Computed values

Within DFT-r2SCAN, CuAg2Au (P4/nmm) is found to have a number of electrons in occupied 3d states per Cu atom of 9.8, a normalized first moment of the occupied Cu 3d projected density of states about E$_F$ of -2.51 eV, a number of electrons in occupied 4d states per Ag atom of 9.9, a normalized first moment of the occupied Ag 4d projected density of states about E$_F$ of -4.81 eV, a number of electrons in occupied 5d states per Au atom of 9.8 and a normalized first moment of the occupied Au 5d projected density of states about E$_F$ of -4.66 eV.
NiAu$_2$F$_8$ (nickel gold fluoride) (P2$_1$/c, monoclinic) was studied in r2SCAN+U, where its number of electrons in occupied 3d states per Ni atom equals 8.1, its occupied Ni 3d band center relative to the valence band maximum equals -2.09 eV, its number of electrons in occupied 5d states per Au atom equals 8.6, its occupied Au 5d band center relative to the valence band maximum equals -2.75 eV, its number of electrons in occupied 2p states per F atom equals 5.6 and its occupied F 2p band center relative to the valence band maximum equals -3.16 eV.
Mn$_2$Rh$_5$AlB$_2$ (manganese rhodium aluminum boride) (P4/mbm, tetragonal) was studied in DFT-r2SCAN, where its number of electrons in occupied 2p states per B atom equals 2.4 and its normalized first moment of the occupied B 2p projected density of states about E$_F$ equals -4.81 eV.
Within r2SCAN+U+rVV10, (NH$_4$)$_3$KCu$_2$Cl$_8$·4H$_2$O (P$\bar{4}$, tetragonal) is found to have a number of electrons in occupied 2p states per N atom of 4.2, an occupied N 2p band center relative to the valence band maximum of -7.59 eV, a number of electrons in occupied 1s states per H atom of 0.4, an occupied H 1s band center relative to the valence band maximum of -7.65 eV, a number of electrons in occupied 3p states per Cl atom of 5.7 and an occupied Cl 3p band center relative to the valence band maximum of -1.30 eV.
intermetallic Zr$_5$Co$_2$Bi$_2$ (Cmce, orthorhombic) was studied in DFT-r2SCAN, where its number of electrons in occupied 4d states per Zr atom equals 3.1, its normalized first moment of the occupied Zr 4d projected density of states about E$_F$ equals -1.90 eV, its number of electrons in occupied 3d states per Co atom equals 7.8, its normalized first moment of the occupied Co 3d projected density of states about E$_F$ equals -1.87 eV, its number of electrons in occupied 6s states per Bi atom equals 1.7 and its normalized first moment of the occupied Bi 6s projected density of states about E$_F$ equals -11.24 eV.
K$_2$Ca$_2$(SO$_4$)$_3$ (P2$_1$3, cubic) was studied in DFT-r2SCAN, where its number of electrons in occupied 3p states per K atom equals 6.0, its occupied K 3p band center relative to the valence band maximum equals -11.18 eV, its number of electrons in occupied 3p states per S atom equals 1.2, its occupied S 3p band center relative to the valence band maximum equals -5.89 eV, its number of electrons in occupied 2p states per O atom equals 5.0 and its occupied O 2p band center relative to the valence band maximum equals -2.56 eV.
Na$_2$Nb$_4$O$_7$(SeO$_3$)$_4$ (P$\bar{1}$, triclinic) was studied in DFT-r2SCAN, where its number of electrons in occupied 4d states per Nb atom equals 2.5, its occupied Nb 4d band center relative to the valence band maximum equals -3.70 eV, its number of electrons in occupied 4p states per Se atom equals 2.1, its occupied Se 4p band center relative to the valence band maximum equals -4.84 eV, its number of electrons in occupied 2p states per O atom equals 4.9 and its occupied O 2p band center relative to the valence band maximum equals -2.53 eV.
Within DFT-r2SCAN, Co2Al3Si (Fd-3m) is found to have a number of electrons in occupied 3d states per Co atom of 8.1, a normalized first moment of the occupied Co 3d projected density of states about E$_F$ of -2.52 eV, a number of electrons in occupied 3p states per Al atom of 2.2, a normalized first moment of the occupied Al 3p projected density of states about E$_F$ of -5.13 eV, a number of electrons in occupied 3p states per Si atom of 2.9 and a normalized first moment of the occupied Si 3p projected density of states about E$_F$ of -5.60 eV.